Computed values

At the HSE level, NaHTe (P2$_1$/m, #11) shows a formation energy of -0.45 eV/atom.
At the GGA-PBEsol level, Sc3CoAl3SiGe (P-6) shows a formation energy of -0.78 eV/atom.
At the r²SCAN level, Ca$_2$GaIO$_6$ (R3, #146) shows an electron effective mass of 0.90 m_e.
According to HSE, Li2CdSiSe4 (I-4) (-1.6% uniaxial strain along [100]) has a volume of 24.2 Å³/atom.
At the HSE level, MgLi5 (P-62m) (on the lattice of MgSn5) shows a density of states within about 0.2 eV of the Fermi level of 0.437 states/eV per atom.
According to GGA-PBEsol, Hf$_3$Rh$_2$Cu (P4/mmm, #123) has a density of states within about 0.2 eV of the Fermi level of 0.729 states/eV per atom.
According to GAM, SiAs (I4mm, #107) (on the lattice of GeAs) (remark: without LO-TO splitting) has a highest zone-center phonon of 306 cm-1.
At the DFT-LDA level, In$_2$Al$_3$As$_3$P$_2$ (R3m, #160) shows a calculated smallest direct gap of 1.153 eV.
At the r²SCAN level, Cd$_8$S$_6$SeTe (R3m, #160) (+2% uniaxial strain along [0001]) (remark: doubtful: the gap is so narrow that the bands may be crossed or inverted) shows a calculated smallest direct gap of 0.025 eV.
According to HSE06+D3(BJ), BiSbAs$_2$ (R3m, #160) (+1% uniaxial strain along [1-100]) has a calculated band gap of 0.00 eV.
According to MS-PBEl, cubic ZrC (+3% biaxial strain in the (110) plane) has a density of states within about 0.2 eV of the Fermi level of 0.144 states/eV per atom, an energy relative to the unstrained cell of 34.12 meV/atom and a mean in-plane stress, positive in tension of 13.41 GPa.
According to WC, D022-Mn$_3$Ga (I4/mmm, #139) (+1% uniaxial strain along [001]) has a magnetic moment of 0.45 μB/atom. Experiment gives unstrained Mn3Ga (tetragonal D0_22, I4/mmm) a saturation moment per atom of 0.25 μB (approximate value).
At the GGA-PBEsol level, Ti$_3$MoGe$_2$ (P2/m, #10) shows a volume of 15.1 Å³/atom.
According to PET-OMAD-S+D3(BJ) (machine-learned potential), In$_3$Ga$_2$Al$_2$P$_7$ (R3m, #160) (remark: without LO-TO splitting) has a highest zone-center phonon of 459 cm-1.
According to r²SCAN, ScMnNi$_2$ (P4/mmm, #123) has a volume of 13.8 Å³/atom.
At the AM05 level, NiAs-type BaO (P6$_3$/mmc, #194) shows a volume of 20.2 Å³/atom.
At the HSE level, SrLaSi$_2$ (Pmc2$_1$, #26) shows a volume of 26.3 Å³/atom.
At the r²SCAN level, RbCsI$_2$O$_6$ (Pm, #6) shows a formation energy of -1.06 eV/atom.
According to r²SCAN, Ta3TiW4 (Cmmm) has a formation energy of -0.04 eV/atom.
At the GGA-PBEsol level, Ti$_4$CuAgAl$_6$ (C2/m, #12) shows a longitudinal speed of sound in a polycrystal of 6.781 km/s, a transverse speed of sound in a polycrystal of 3.905 km/s and an elastic Debye temperature of 519.7 K.
According to PET-OMat-S (machine-learned potential), M'-GdTaO$_4$ (+2% biaxial strain in the (001) plane, other dimensions held) has an energy relative to the unstrained cell of 8.898 meV/atom and a mean in-plane stress, positive in tension of 5.174 GPa.
According to GAM, La2Zn2AsSbO2 (P4mm) has a formation energy of -1.49 eV/atom.
According to r²SCAN, LaCo2B2 (Fddd) has a density of 7.207 g/cm³, a mean distance to the nearest neighbour of 2.175 Å, a lattice constant a of 5.768 Å, a lattice constant b of 8.853 Å, a lattice constant c of 10.05 Å and a mean distance from the La site to its 18 nearest neighbours of 3.058 Å.
According to r²SCAN, GaAl3N3As (Cm) (at 2 GPa) has a longest distance from N to its first shell of neighbours of 2.118 Å and a change in volume of -1.403 %.